{"compound": "Cr2 Mo1 Te6", "space_group": "P3m1, #156", "method": "r2SCAN", "maximum magnetic moment on an individual atom [μB]": 2.88, "magnetisation μ_0M [T]": 0.00, "unsigned degree of spin polarisation at E_F [%]": 0.0, "energy of the lowest non-ferromagnetic order relative to the ferromagnetic state [meV per magnetic atom]": -15}
{"compound": "Mo2 Ni3 Si1", "space_group": "P6_3/mmc, #194", "method": "r2SCAN", "G-modulus [GPa]": 145, "E [GPa]": 367}
{"compound": "Fe2 Na1 O6 Ti1", "space_group": "C2, #5", "method": "r2SCAN", "remark": "the magnetic order is undecided", "maximum magnetic moment on an individual atom [μB]": 3.87, "magnetisation μ_0M [T]": 0.65, "energy of the lowest non-ferromagnetic order relative to the ferromagnetic state [meV per magnetic atom]": 0.0}
{"compound": "LaAu2Sn", "space_group": "R-3m", "system": "no spin", "method": "r2SCAN", "average volume per atom [Å³ per atom]": 24.2}
{"compound": "double perovskite Sr2ZnOsO6", "method": "r2SCAN", "average volume per atom [Å³ per atom]": 12.3}
{"compound": "Cs2 S4 Ta1 Tl1", "space_group": "Aem2, #39", "method": "r2SCAN+rVV10", "decomposition energy (negative if stable) [meV per atom]": 30}
{"compound": "Ag2 F11 Li4", "space_group": "P1, #1", "method": "r2SCAN", "maximum magnetic moment on an individual atom [μB]": 0.39, "magnetisation μ_0M [T]": 0.00, "energy of the lowest non-ferromagnetic order relative to the ferromagnetic state [meV per magnetic atom]": -2.2}
{"compound": "Ba1 I4 Mg1", "space_group": "I-4, #82", "method": "r2SCAN+rVV10", "heat of formation [eV per atom]": -1.50}